transition-state theory on HSE06-D3(BJ)//r2SCAN+rVV10 predicts that the reaction [C2H3O2]* + Ru(acac)2(CO)2 → [C2H3O2]Ru(acac)2(CO)* + CO (Ru(acac)2(CO)2 = bis(acetylacetonato)dicarbonylruthenium) at a full inhibitor layer of acetic acid (bound by AcOH + OH* → C2H3O2* + H2O; 3.4 per nm²), less one molecule per cell, on a-SiO<sub>2</sub> with a surface OH coverage of 4.1 per nm² (1.45 nm² cell, gas at 10 Pa) (remark: not checked against measurements; an unconfirmed saddle; one patch of a glass that a learned potential made; the slab has a lower form; with estimated vibrations) has a log10[k(250 °C)/s⁻¹] for the adsorbed precursor state reacting of -13.2. transition-state theory on rev-vdW-DF2//r2SCAN+rVV10 gives the reaction imidazole → N2C3H3* + H* (by N-H scission) on a-Al<sub>2</sub>O<sub>3</sub> with a surface OH coverage of 7.2 per nm² (1.11 nm² cell, gas at 10 Pa) (remark: this method missed its lab check on sticking probabilities; one patch of a glass that a learned potential made; the slab has a lower form; with estimated vibrations) a log10[k(250 °C)/s⁻¹] for the adsorbed precursor state reacting of -5.3. transition-state theory on rev-vdW-DF2//r2SCAN+rVV10 predicts that the reaction Ru(tmm)(CO)3 → Ru(tmm)(CO)3* (between the inhibitors; Ru(tmm)(CO)3 = tricarbonyl(trimethylenemethane)ruthenium) at a full inhibitor layer of (dimethylamino)trimethylsilane (bound by SiMe3(NMe2) → SiC5H14N* + ½ H2; 2.0 per nm²) on clean (110) surface of tungsten (1.48 nm² cell, gas at 10 Pa) (remark: not checked against measurements; from a constrained structure, not a true saddle; the top may be a constrained point on the way into the layer; with estimated vibrations) has a log10[k(250 °C)/s⁻¹] for the adsorbed precursor state reacting of -3.8. transition-state theory on rev-vdW-DF2//r2SCAN+rVV10 predicts that the reaction MoOF3* + H2 → MoHF3(OH)* on β-Si3N4(0001) with 6.0 OH and 6.0 NH per nm², carrying the product of O-H* + MoOF4 → O-MoOF3* + HF (1.50 nm² cell, gas at 10 Pa) (remark: not checked against measurements; the precursor's own reaction is doubtful; the slab has a lower form; with estimated vibrations) has a log10[k(250 °C)/s⁻¹] for the adsorbed precursor state reacting of -9.6. transition-state theory on rev-vdW-DF2//r2SCAN+rVV10 predicts that the reaction [C6H15O3Si]* + Ru(PhEt)(Et-chd) → [C6H15O3Si]Ru(PhEt)* + Et-chd (Ru(PhEt)(Et-chd) = (1-ethyl-1,4-cyclohexadiene)(ethylbenzene)ruthenium) at a full inhibitor layer of trimethoxy(propyl)silane (bound by Si(nPr)(OMe)3 → SiC6H15O3* + ½ H2; 1.9 per nm²), less one molecule per cell, on clean (0001) surface of ruthenium (1.57 nm² cell, gas at 10 Pa) (remark: not checked against measurements; from a constrained structure, not a true saddle; the constraint may raise the top; with estimated vibrations) has a log10[k(250 °C)/s⁻¹] for the adsorbed precursor state reacting of -23.3. transition-state theory on optB88-vdW//r2SCAN+rVV10 predicts that the reaction O-[C4H12NSi]* + Hf(OtBu)4 → O-Hf(OtBu)3* + [C4H12NSi]OtBu (Hf(OtBu)4 = tetrakis(tert-butoxo)hafnium) at a full inhibitor layer of bis(dimethylamino)dimethylsilane (bound by SiMe2(NMe2)2 + H* → SiC4H12N* + C2H7N; 1.7 per nm²) on a-HfO<sub>2</sub> with a surface OH coverage of 6.7 per nm² (1.19 nm² cell, gas at 10 Pa) (remark: not checked against measurements; crowded by its periodic images; from a constrained structure, not a true saddle; one patch of a glass that a learned potential made; with estimated vibrations) has a log10[k(250 °C)/s⁻¹] for the adsorbed precursor state reacting of -11.9. transition-state theory on rev-vdW-DF2//r2SCAN+rVV10 predicts that the reaction [C5H7O2]* + MoOF4 → F* + [C5H7O2]MoOF3* at a full inhibitor layer of acetylacetone (enol) (bound by Hacac → C5H7O2* + ½ H2; 3.4 per nm²) on TiN (100), bare (1.78 nm² cell, gas at 10 Pa) (remark: not checked against measurements; each molecule is taken to wait as the bound ion; its electronic state is in doubt; the adsorbed precursor is ionized, so this holds only at about one per cell; with estimated vibrations) has a log10[k(400 °C)/s⁻¹] for the adsorbed precursor state reacting of -1.9.